Computed values

We ran hybrid DFT (HSE06) on a Si atom (bonded to 4 N at 1.69 to 1.90 Å; 4.9 Å from the defect's centre; 2.4 Å into the amorphous Si3N4 from the interface) at a Si dangling bond (backed by three N) with Al in place of the Si (charge 0; 1.8 Å into the amorphous Si3N4 from the interface) in a stack of SiO$_{2}$/Si$_{3}$N$_{4}$ interface (remark: one small model of the interface) and found that its q$_{IAO}$(Si) in the ground state is 1.48 e. When a Cl atom (in Cl3W; bonded to W, and to Al of the surface; one of 3 alike) of the adsorbed product of the step WCl4* → WCl3* + Cl* (earlier: WCl5 dissociates at its bond to Cl) on bare Al(111) slab (surface concentration Γ = 0.91 nm⁻²) is calculated with r2SCAN on r2SCAN+rVV10 geometries (remark: the product may have lower forms), the Bader charge on Cl in the ground state is -0.75 e, the Bader charge of Cl with the core hole (hole charge included) is -0.10 e and the screening electrons gained by the adsorbate with the core hole (Bader count, which overstates charge transfer) is 0.67. When a Zn atom (bonded to 5 O at 1.97 to 2.19 Å) in amorphous multicomponent oxide with In, Ga and Zn cations in a mole ratio of 1:2:1 (pristine structure from quench run 5) is calculated with LAK on r2SCAN geometries (remark: such values missed their lab check; a learned potential made the glass), the ⁶⁷Zn quadrupole coupling constant (C_Q) is 14.3 MHz. We ran ωB97X-D3(BJ) on the transition state of the gas-phase protolysis Ta(N(CH3)2)5 + H2O2 → Ta(N(CH3)2)4(OOH) + HN(CH3)2 (singlet pathway) and found that its absolute frequency of the imaginary mode is 809 cm-1 and its total Hirshfeld charge of the reactant 1 fragment is 0.08 e. When an O atom (neighbours Ga at 1.78 Å (which has 4 O), Zn at 1.89 Å (4 O), Zn at 1.96 Å (6 O); 3.32 Å from the defect) at an O vacancy (charge +2; the missing O was bonded to 1 Ga and 2 Zn; nearest metals Ga at 2.0 Å, Ga at 3.0 Å, Zn at 3.0 Å, Zn at 3.0 Å and Ga at 3.1 Å) in InGaZnO$_{4}$ quenched into the amorphous state at 270 K ps⁻¹ (broadening of 1 eV, energy axis shifted so the ZnO peak matches experiment) is calculated with r2SCAN with half a core hole (remark: not checked against measurements; a learned potential made the glass; includes a lasting rearrangement of the glass), the maximum cross-section σ$_{max}$ of the 1st of 3 O K-edge absorption peaks is 0.74 Mb, the oxygen K-edge photoabsorption cross section at peak 2 of 3 is 1.37 Mb and the maximum cross-section of the 3rd of 3 peaks in the O K-edge absorption spectrum is 0.67 Mb. We ran harmonic transition-state theory on rev-vdW-DF2 on the reaction MoP(PF3)4* → Mo(PF3)4* + P* on Mo/N-terminated β-Mo2N(001) (remark: this method missed its lab check on barriers; a pose with a barely broken bond is lower; only an estimate, as no saddle converged) and found that its base-10 logarithm of the forward reaction rate constant in s⁻¹ at 200 °C is 12.0, its base-10 logarithm of the forward reaction rate constant in s⁻¹ at 300 °C is 12.1 and its base-10 logarithm of the forward reaction rate constant in s⁻¹ at 400 °C is 12.1. When an O atom (in C2H8NOTi; bonded to H and Ti) of the adsorbed product of the step (O)2Ti(NMe2)2* + H2O → (O)2Ti(NMe2)(OH)* + HNMe2 (earlier: Ti(NMe2)4 binds at O-H and loses NMe2 as HNMe2, then the grafted group loses NMe2 as HNMe2 to another O-H) on hydroxylated anatase TiO2(001), with 4.7 terminal OH per nm² (coverage 0.78 per nm²) is calculated with HSE06 ΔSCF on r2SCAN+rVV10 geometries (remark: not checked against measurements; the real surface's full reconstruction is left out; one NMe2 had taken a further hydrogen beforehand, which the equation doesn't show; the product may have lower forms), the O 1s core-level shift with respect to O bound to 2 H atoms in gaseous H$_{2}$O is -2.24 eV. When a Pd dopant on a Si site in zinc-blende Si$_{0.5}$Ge$_{0.5}$ (+2 charge state in the ordered alloy) is calculated with DFT (r2SCAN) (remark: such values missed their lab check; one k-point can split like atoms by about 0.3 eV), the initial-state Ge 2p core-level binding energy shift relative to the pristine crystal, averaged over 3 atoms at 2.4 Å from the defect center (lower value of 2 inequivalent site types at that distance) is 0.67 eV and the initial-state Ge 2p core-level binding energy shift relative to the pristine crystal for an atom 2.4 Å from the defect center (higher value of 2 inequivalent site types at that distance) is 0.87 eV.